Formula  Space group  System  Functional  Remark  Substitution energy [eV]
cubic CrN  -  Sc_Cr, 1 in 16  HSE  not the ground state  -2.90
BaCa2Au2  Cmc2_1, no. 36  La_Ba, 1 in 6  GGA-PBEsol  -  0.15
SiTe2  -  Sb_Si in a sheet, 1 in 8  r²SCAN  doubtful  0.97
In4GaAl3N8  Pm, no. 6  Sc_In (site 2 of 4), 1 in 8  r²SCAN  -  -3.56
Fe4IrCoGe2  P-4m2, no. 115  As_Ge, 1 in 8  GGA-PBEsol  -  0.64
CuInSiTe4  I-4, no. 82  Pb_In, 1 in 5  HSE  doubtful: it includes the strain energy of another functional's geometry  1.22
Nb5CrCN5  Pm, no. 6  Ti_Nb (site 2 of 5), 1 in 10  SevenNet-0 (machine-learned potential)  not the ground state  -1.18
Au3SnP7  P21/m  Al substituting for Sn, 1 in 4  GGA-PBEsol  -  -0.90
ScIn4N5  Cm  Sn substituting for In (site 4 of 4), 1 in 12  LDA  doubtful: it includes the strain energy of another functional's geometry  0.18
chalcopyrite ZnSnAs2  I-42d, no. 122  vanadium at the Zn position, 1 in 8  HSE  doubtful: it includes the strain energy of another functional's geometry  0.46
CrSnS2  P-1, no. 2  N_S, 1 in 16  PET-OMat-S (machine-learned potential)  -  1.44
Sn2CN2O  Pccn, no. 56  Cl_O, 1 in 8  HSE  -  2.77
Y5TiN6  C2/m  S substituting for N (site 1 of 2), 1 in 18  SevenNet-0 (machine-learned potential)  -  0.27
YCoGa5  P4/mmm, no. 123  Fe_Co, 1 in 4  r²SCAN  -  0.69
Ag3PS4  Pmn2_1, no. 31  Si_S (site 2 of 3), 1 in 16  r²SCAN+rVV10  -  2.39
Cr3Si-type Mo3Pt  -  Si_Pt, 1 in 8  GGA-PBEsol  -  -1.00
CuTi2Sb3  P-4m2, no. 115  As_Sb (5-fold site), 1 in 12  r²SCAN+SOC  doubtful: it includes the strain energy of another functional's geometry  -0.41
SrAl4O7  C2/c, no. 15  Te_Al (site 1 of 2), 1 in 8  r²SCAN  -  8.76
Ge3Si  R3m, no. 160  In_Ge (site 1 of 6), 1 in 24  LDA  doubtful: it includes the strain energy of another functional's geometry  0.75
Sr2Pt5Ag5  Pmmm  Au substituting for Pt (next to 5 Ag and 3 Pt), 1 in 10  HSE  doubtful: it includes the strain energy of another functional's geometry  0.08
ScTaGa  P4/nmm, no. 129  Si_Ga, 1 in 8  GGA-PBEsol  -  -0.71
Y3Sc3In2N8  Pm, no. 6  Pb_In (site 1 of 2), 1 in 4  vdW-DF3-opt1  -  1.98
Hf2AsP  R-3m, no. 166  W_Hf, 1 in 32  GGA-PBEsol  -  2.85
YV6Sn6  P6/mmm, no. 191  Ga_Sn (6-fold site), 1 in 18  vdW-DF2  doubtful: it includes the strain energy of another functional's geometry  -0.39
La4GeBiTe2  P2/m, no. 10  Sb_Bi, 1 in 4  r²SCAN  -  -0.56
C54 TiSi2  Fddd, no. 70  Lu_Ti, 1 in 12  PET-MAD-S 1.6 (machine-learned potential)  -  1.64
zinc-blende ZnS  -  Ni_Zn, 1 in 16  HSE  doubtful: it includes the strain energy of another functional's geometry  1.41
TaSe2  P-6m2  S substituting for Se (site 1 of 4), 1 in 24  HSE06+D3(BJ)  doubtful: it includes the strain energy of another functional's geometry  -0.51
FeIn2Se4  I-42m, no. 121  Zn_Fe, 1 in 5  GGA-PBEsol  -  -1.49
MgLa3AlS7  P63  Se substituting for S (site 3 of 3), 1 in 14  HSE  doubtful: it includes the strain energy of another functional's geometry  0.38
BeSe  P-3m1, no. 164  S_Se, 1 in 18  rVV10  -  -0.75
AgCu3Al6  P3m1  Pb substituting for Al (site 2 of 6), 1 in 18  HSE  -  1.12